{"formula": "La2ScAlO6", "sg": "P4/mmm", "xc": "LDA", "min. optical phonon freq. at Γ (imag. as negative) [cm⁻¹]": -136.3}